First-principles data

- interstitial O at the tetragonal WSi2(110)/N-terminated TiN(111) interface, one impurity atom per 0.71 nm², near-coincidence match of 4:9 surface cells, in-plane rotation 0.2°, misfit accommodated by straining TiN 1.2% and 0.4%: r2SCAN (remark: not checked against measurements; an idealized interface, with no sites tried inside the TiN) energy to move a solute from an interstitial site in bulk WSi2 to the TiN fracture surface (negative if bound) -2.14 eV
- I2 on the silicon-terminated IrSi(011) surface, Miller index referred to axes b < a < c: rev-vdW-DF2 (remark: some starts fell apart, so it may be short-lived) shortest adsorbate-to-substrate I–Si bond distance 2.58 angstrom, shortest adsorbate-to-substrate I–Ir bond distance 3.02 angstrom, d(I–I) in the adsorbate 2.96 angstrom
- hydroxylated low-cristobalite SiO2(101) with 4.9 non-geminal silanols per nm², etch step (*O)3Si(OH) + HF(g) + HF(g) → (*O)3SiF + HF(g) + H2O(g) (HF replacing OH, with a second HF as the proton's relay), simulation cell with a 1.63 nm² cross-section parallel to the surface: ωB97M-V//r2SCAN+rVV10 with a CCSD(T) cluster correction (remark: not checked against measurements) coadsorption energy of the two molecules before reaction (negative = bound) -0.96 eV, energy of the separated products relative to the separated reactants -0.33 eV, reaction energy before product desorption, relative to the separated reactants -1.53 eV, combined desorption energy of the two gas-phase products 1.20 eV
- BAs (boron arsenide) (F-43m), 90-degree Shockley partial, Burgers vector 1/6⟨112⟩, line along ⟨110⟩, glide plane (111), core structure: glide set, with the single-period reconstruction, dipole array with cores 16 Å apart: HSE06 on r2SCAN geometries (remark: not checked against measurements; the cell has little or no gap, so it may not be converged) average line energy of the As- and B-terminated dislocation cores, sum of core, elastic strain and fault terms 1.003 eV/Å
- the gas-phase ligand exchange RuCp2 + AlCl3 → RuCpCl + AlCpCl2: transition-state theory with Eckart tunneling on PBE0-D3(BJ)//ωB97X-D3(BJ) (remark: not checked against measurements; in ωB97M-V at 300 °C it's limited by the products' separation, so only an upper bound) log₁₀ of the rate coefficient in cm³ molecule⁻¹ s⁻¹ at 100 °C in the high-pressure limit -39.2, log₁₀ of the rate coefficient in cm³ molecule⁻¹ s⁻¹ at 200 °C in the high-pressure limit -32.1, log₁₀ of the rate coefficient in cm³ molecule⁻¹ s⁻¹ at 300 °C in the high-pressure limit -27.5, log₁₀ of the rate coefficient in cm³ molecule⁻¹ s⁻¹ at 400 °C in the high-pressure limit -24.3
- amorphous InGaZnO4 of low density (5.53 g/cm³), O atom (bonded to 1 In and 2 Ga at 1.85 to 2.26 Å), defect-free, quenched sample 6: LAK on r2SCAN geometries (remark: such values missed their lab check; a learned potential made the glass) ¹⁷O QCC (C_Q) 5.19 MHz
- InF3(01-12) facet, ligand transfer F* + AlCl(CH3)2 → CH3* + AlFCl(CH3), which hands CH3 to a top In atom (originally bonded to 6 F), simulation cell with a 1.17 nm² cross-section parallel to the surface: ωB97M-V//r2SCAN+rVV10 (remark: r2SCAN+rVV10 missed its lab check on barriers) activation energy Ea, referenced to the adsorbed state 0.37 eV, saddle-point energy relative to the separated reactants -1.76 eV, reverse activation energy from the adsorbed products 0.31 eV, max_(i<j) (Ej − Ei) along the reaction path, including desorption 1.78 eV
- otherwise H-covered Si(001)-2×1, reaction H2S(g) → SH* + H* (dissociative adsorption) at the two atoms of one dimer (bare Si and bare Si), 2.36 nm² cell: RPBE//r2SCAN+rVV10 (remark: r2SCAN+rVV10 missed its lab check on barriers) Ea (relative to the adsorbed state) 0.06 eV, ΔETS with reactants at infinite separation as reference -0.24 eV, activation energy of the reverse reaction starting from an intermediate 1.94 eV